First-principles data

PET-OMAD-S+D3(BJ) (machine-learned potential) run on Ga2Al2BAs5 (space group R3m), neutral vacant gallium site (site 2 of 2), 40-atom simulation cell, with respect to the elemental phases finished: formation enthalpy = 2.66 eV
r²SCAN run on Mn2Pd7Sn3 intermetallic (space group I4/mmm), neutral vacant palladium site (next to 8 Pd and 6 Sn), 24-atom simulation cell, with respect to the elemental phases finished: formation enthalpy = 0.98 eV
PET-OMat-S+D3(BJ) (machine-learned potential) run on defect stannite ZnGa2Se4, neutral vacant gallium site, 35-atom simulation cell, with respect to the elemental phases finished: formation enthalpy = 3.95 eV
r²SCAN run on half-Heusler GdNiBi, neutral oxygen at an interstitial site, 24-atom simulation cell, with respect to the elemental phases (remark: doubtful: it includes the strain energy of another functional's geometry) finished: formation enthalpy = -1.55 eV
r²SCAN run on Mg2Zn5Te7 (space group Imm2), neutral Mg vacancy, 28-atom cell, from the pure elements finished: formation enthalpy = 3.82 eV
HSE run on Y2Pt3PdGa2 (space group P3m1), neutral Ga interstitial, 32-atom cell, from the pure elements (remark: doubtful: it includes the strain energy of another functional's geometry) finished: formation enthalpy = -0.12 eV
HSE run on ordered Cd0.5Hg0.5S0.25Te0.75 (space group Pmm2), neutral mercury-on-cadmium antisite defect (next to 2 S and 2 Te), 32-atom simulation cell, with respect to the elemental phases (remark: doubtful: it includes the strain energy of another functional's geometry) finished: formation enthalpy = 0.84 eV
PET-MAD-S 1.6 (machine-learned potential) run on In3P2As (space group Pm), neutral indium interstitial, 24-atom simulation cell, with respect to the elemental phases finished: formation enthalpy = 2.89 eV
DFT-LDA run on pyrite-type PtP2 (space group Pa-3), neutral vacant platinum site, supercell of 24 atoms, under phosphorus-rich conditions (remark: doubtful: it includes the strain energy of another functional's geometry) finished: formation enthalpy = 4.15 eV
r2SCAN+SOC run on BaAg10Zn2 intermetallic (space group P-1), neutral hydrogen at an interstitial site, 26-atom simulation cell, with respect to the elemental phases (remark: doubtful: it includes the strain energy of another functional's geometry) finished: formation enthalpy = 0.20 eV
r²SCAN run on yttrium indium iodide YInI6, neutral vacant yttrium site in a sheet, 32-atom simulation cell, with respect to the elemental phases finished: formation enthalpy = 8.74 eV
r2SCAN+SOC run on lanthanum rhodium gallium silicide La2Rh3GaSi4 (space group P-4m2), neutral vacant silicon site (site 1 of 3), 30-atom simulation cell, with respect to the elemental phases (remark: doubtful: it includes the strain energy of another functional's geometry) finished: formation enthalpy = 1.94 eV
GGA-PBEsol run on NiCu intermetallic (space group R-3m), neutral hydrogen at an interstitial site, supercell of 36 atoms, under nickel-rich conditions finished: formation enthalpy = -0.29 eV
GGA-PBEsol run on ordered Sc0.4In0.4Ga0.2N (space group R-3m), neutral scandium-on-indium antisite defect, 30-atom simulation cell, with respect to the elemental phases finished: formation enthalpy = -4.32 eV
r²SCAN run on ordered AlP0.75As0.25 (space group Pmm2), neutral vacant arsenic site, 32-atom simulation cell, with respect to the elemental phases finished: formation enthalpy = 4.34 eV
GGA-PBEsol run on CsLiMgS2 (space group I-4m2), neutral Cs interstitial, 25-atom cell, from the pure elements finished: formation enthalpy = 3.21 eV
vdW-DF3-opt1 run on Y8P3S4 (space group C2/m), neutral vacant yttrium site (next to 2 P and 3 S), 30-atom simulation cell, with respect to the elemental phases (remark: doubtful: it includes the strain energy of another functional's geometry) finished: formation enthalpy = 3.06 eV
BEEF-vdW run on Ni3Cu4 (space group I4/mmm), neutral Ni vacancy (next to 4 Cu and 8 Ni), 35-atom cell, Cu-rich (remark: doubtful: it includes the strain energy of another functional's geometry) finished: formation enthalpy = 1.18 eV
HSE run on In7AlSb8 (space group Amm2), neutral Al-on-In antisite (site 2 of 4), 32-atom cell, from the pure elements (remark: doubtful: it includes the strain energy of another functional's geometry) finished: formation enthalpy = -0.09 eV
HSE run on Ta7Cr (space group R-3m), neutral Ta vacancy (site 1 of 3), 32-atom cell, Cr-rich (remark: doubtful: it includes the strain energy of another functional's geometry) finished: formation enthalpy = 3.71 eV
GGA-PBEsol run on Ca2RhAl3 intermetallic (space group R-3m), neutral vacant aluminum site, 24-atom simulation cell, with respect to the elemental phases finished: formation enthalpy = 1.73 eV
r²SCAN run on ruthenium iron telluride RuFeTe4 (space group P2/m), neutral vacant iron site, 24-atom simulation cell, with respect to the elemental phases finished: formation enthalpy = 1.24 eV
rVV10 run on ordered Ga0.5Al0.5Te0.125Se0.875 (space group P3m1), neutral vacant selenium site (site 7 of 7), 48-atom simulation cell, with respect to the elemental phases finished: formation enthalpy = 2.80 eV
GGA-PBEsol run on Zr3CoPtNiAl3 (space group P3), neutral zirconium-on-aluminum antisite defect, 27-atom simulation cell, with respect to the elemental phases finished: formation enthalpy = 1.61 eV
GGA-PBEsol run on strontium copper germanide SrCuGe (space group P-6m2), neutral helium at an interstitial site, 24-atom simulation cell, with respect to the elemental phases finished: formation enthalpy = 0.88 eV
HSE run on AgCuIn4 (space group Cccm), neutral In vacancy (site 1 of 2), 36-atom cell, from the pure elements (remark: doubtful: it includes the strain energy of another functional's geometry) finished: formation enthalpy = 0.75 eV
HSE run on CaMg3Bi3 intermetallic (space group R-3), neutral calcium-on-magnesium antisite defect, 28-atom simulation cell, with respect to the elemental phases (remark: doubtful: it includes the strain energy of another functional's geometry) finished: formation enthalpy = -0.34 eV
GGA-PBEsol run on WMo8Pt3 (space group P2/m), neutral Pt-on-Mo antisite (site 4 of 5), 24-atom cell, from the pure elements finished: formation enthalpy = -0.71 eV
PET-MAD-S 1.6 (machine-learned potential) run on Pt7Ag5 (space group C2/m), neutral Ag vacancy (site 3 of 3), 36-atom cell, Ag-rich finished: formation enthalpy = 0.85 eV
r²SCAN run on copper mercury indium telluride CuHgInTe3 (space group Cm), neutral tellurium interstitial, 36-atom simulation cell, with respect to the elemental phases finished: formation enthalpy = 1.86 eV
GGA-PBEsol run on Sr3Ag8Sn (space group Cm), neutral Ag vacancy (site 1 of 4), 36-atom cell, from the pure elements finished: formation enthalpy = 0.42 eV
r2SCAN+D4 run on GaAl3N3P (space group Cm), neutral Ga vacancy (next to 4 N), 32-atom cell, from the pure elements finished: formation enthalpy = 5.95 eV